First-principles data

| Crystal | Space group | Case | measured | Method | Result |
|---|---|---|---|---|---|
| Bi2Pd intermetallic | I4/mmm, #139 | ε_biaxial = -1.2%, strain plane (001) | - | r2SCAN+SOC | N(E) within ~0.4 eV of E_F 0.411 states/eV per atom |
| cesium palladium carbide Cs2PdC2 | P-3m1, #164 | (11-20)-oriented surface, thickness t = 11.5 Å | - | HSE06@PBE | theoretical min. direct gap 2.443 eV |
| nickel trialuminide | P21/m, #11 | - | - | DFT (PBE) | N(E) within ~0.2 eV of E_F 0.392 states/eV per atom |
| (10-10)-oriented w-indium mononitride surface | - | thickness t = 6.1 Å | InN (P63mc): electron affinity = 5.8 eV (approximate value) | r2SCAN+rVV10 | electron affinity (EA) 4.5 eV |
| titanium chromium nitride Ti3CrN4 | P4/mmm, #123 | phosphorus substituting for nitrogen (PN) (next to 1 Cr and 5 Ti), site fraction 1/16 | - | DFT (PBEsol) | N(E) within ~0.4 eV of E_F 0.448 states/eV per atom; spin polarisation in the vicinity of the Fermi level 1.52 %; net spin magnetization integrated over the cell 0.505 μ_B; highest spin moment of any atom 2.245 μ_B |
| CoCu intermetallic | P63/mmc, #194 | - | - | DFT (PBEsol) | compression modulus 198 GPa |
| (110)-oriented Heusler FeCo2Ge surface | - | thickness t = 4.0 Å | - | DFT (PBEsol) | vacuum work function 4.7 eV |
| In3PAs2 | P3m1, #156 | silicon substituting for phosphorus (SiP), site fraction 1/4 | - | DFT (PBEsol) | length of lattice vector a 4.256 Å; cell length c 10.46 Å; doped-site bond distance d_avg, averaged over the 4 nearest neighbours 2.567 Å; per-atom volume change ΔV/V_0 0.267 % |
| K2BiSbF12 | Cmmm, #65 | - | - | SevenNet-0 (machine-learned potential) | highest zone-center phonon frequency of the computed cell 621.1 1/cm; formation energy referenced to the P42/mcm phases of KBiF6 and KSbF6 0.764 meV atom⁻¹ |
| GaSBr | Pmmn, #59 | atomically thin sheet, 2L | - | DFT-LDA | IP 6.6 eV |
| Au4Ag intermetallic | C2/m, #12 | - | - | DFT (PBEsol) | atomic volume 17 Å³ per atom |
| vanadium niobium oxide VNbO4 | Imm2, #44 | - | - | DFT (r2SCAN) | N(E) within ~0.4 eV of E_F 0.095 states/eV per atom; spin polarisation in the vicinity of the Fermi level 83.88 %; highest spin moment of any atom 1.276 μ_B |